Computed values

Task: estimate the PET-OMat-S (machine-learned potential) result for CuHg₂BS₄ [I-4] (+1.5% uniaxial strain along [100]).
Answer: energy relative to the unstrained cell 0.710 meV/atom and uniaxial stress, positive in tension 0.775 GPa

Q: What does HSE06 give for WAl [P4/nmm]?
A: The volume is 15.3 Å³/atom.

Q: What does HSE06 give for Ti₂NbV₂Fe [C2/m]?
A: The lowest optical phonon at the zone centre (negative if imaginary) is 127.6 cm⁻¹.

Task: estimate the DD-PBE0 result for RbMgSb [P4/nmm].
Answer: calculated smallest direct gap 1.893 eV